Calculated properties

Sr5Cd3 [I4/mcm], (001) surface by r²SCAN (remark: on the Sr side of (001), next to Sr, at a higher saddle than the lowest, with the bond at 0.98 Å) → E_TS(H2 dissociation, r²SCAN) 0.13 eV